Ba4Ca3MgGe4 in Pm / HSE06 / mass per unit volume 4.206 g/cm^3 / mean nearest-neighbour (NN) spacing 3.169 Å / a 8.479 Å / unit-cell edge length b 4.998 Å / unit-cell edge length c 9.172 Å / cell angle beta (conventional cell) 91.15 degrees
As₄Au₃Ba₄Cu in Imm2 / r²SCAN / ΔE_mix vs. P63/mmc BaCuAs and P63/mmc BaAuAs 5.301 meV atom⁻¹
V3Pd5 in Cmmm / PBEsol+DMFT / max. long-lived d moment (PM state) 0.961 μB / largest instantaneous d-shell magnetic moment 2.206 μB
HgSSe₂Zn₂ in P1 / GGA-PBEsol (remark: doubtful: it relaxed to a cell whose proportions differ from the given one's by over 8%) / arithmetic mean of the Voigt and Reuss shear moduli 24.26 GPa / E_VRH 64.55 GPa / isotropic Poisson ratio (VRH) 0.331 / polycrystalline longitudinal elastic wave velocity vl 3.918 km s⁻¹ / vt (polycrystal) 1.971 km s⁻¹ / Debye temperature derived from elastic moduli 231.0 K